compound  symmetry  functional  result
AlFeNaH6  P312  r²SCAN  elastic modulus c11 151 GPa; elastic modulus c12 46.9 GPa; elastic modulus c13 18.5 GPa; elastic modulus c33 57.0 GPa; elastic modulus c44 13.7 GPa; elastic modulus c15 6.0 GPa
AlLaRaO4  P212121  r²SCAN  formation energy from the elements -3.4 eV/atom
C15H15NO  P21  r2SCAN+rVV10 shifted to the HSE06 gap  refractive index at 589 nm for light polarized at 24° to a 1.74; refractive index along the b axis at 589 nm 1.78; refractive index (589 nm, 42° from c) 1.80
Zn2P2S6 (zinc phosphorus trisulfide)  C2/m  r2SCAN+rVV10  principal component of the electric field gradient at the zinc site -1.08 ×10²¹ V/m²; asymmetry parameter of the electric field gradient at Zn 0.06; absolute value of eQV_zz/h at the zinc nucleus 3.20 MHz; highest zero-field quadrupole resonance frequency of the Zn nuclei 0.959 MHz; principal component of the electric field gradient at the phosphorus site -0.92 ×10²¹ V/m²; asymmetry parameter of the electric field gradient at P 0.12
Y4GeCSb  Cmcm  r²SCAN  absorption cross section per unit volume of a small sphere in water from 400 to 700 nm 14 μm²/μm³; absorption cross section per unit volume of a small sphere in water from 700 to 1350 nm 7.8 μm²/μm³
SnCuSbO6  P42nm  r2SCAN shifted to the HSE06 gap  zero-frequency electronic refractive index 2.38; high-frequency dielectric constant 5.65; refractive index at 589 nm 2.73; birefringence in the long-wavelength limit 0.020; birefringence Δn at 589 nm 0.119; direct optical absorption onset E_onset at 1 μm⁻¹ 2.50 eV
ordered In0.5Al0.5Sb  R3m  r2SCAN+rVV10  absolute value of eQV_zz/h at the aluminum nucleus 0.742 MHz; highest zero-field quadrupole resonance frequency of the Al nuclei 0.223 MHz
GaIr3Ca2  R-3m  r²SCAN  worst-axis ρ0λ 17.6 ×10⁻¹⁶ Ω m²
ZnEuCl4  I41/a  r2SCAN+rVV10  absolute value of eQV_zz/h at the zinc nucleus 7.34 MHz; highest zero-field quadrupole resonance frequency of the Zn nuclei 2.20 MHz; principal component of the electric field gradient at the chlorine site 10.7 ×10²¹ V/m²; asymmetry parameter of the electric field gradient at Cl 0.51; absolute value of eQV_zz/h at the chlorine nucleus 21.2 MHz; highest zero-field quadrupole resonance frequency of the Cl nuclei 11.0 MHz
YPm2Na3Se6  C2/m  r2SCAN+rVV10  CBM effective mass 0.50 m_e
MgHfCoRh  P4mm  r²SCAN  mean atomic volume 15 Å3/atom
B2 ZnTb  -  r²SCAN  plasma frequency ωp 4.20 eV; Fermi-surface rms average of vF 4.04 ×10⁵ m/s; ρλ 12.4 ×10⁻¹⁶ Ω m²; spin polarization of the current -7 %
Pt5Rh2Mo2  C2/m  r²SCAN  mean Bader atomic volume of molybdenum 12.4 Å^3; mean Bader atomic volume of rhodium 14.1 Å^3; mean Bader atomic volume of platinum 16.2 Å^3
Rh4YGe6  I-42m  r²SCAN  L* value 76; CIE 1976 a* coordinate -2; yellowness (b*) 1; C*ab 2
Ga5Ni3Sc2  Cmc21  r²SCAN  mean Bader atomic volume of scandium 11.0 Å^3; mean Bader atomic volume of nickel 15.6 Å^3; mean Bader atomic volume of gallium 16.0 Å^3
ordered ZnIn0.5Ga1.5  C2/m  r²SCAN  DOS(EF) 0.29 per eV per atom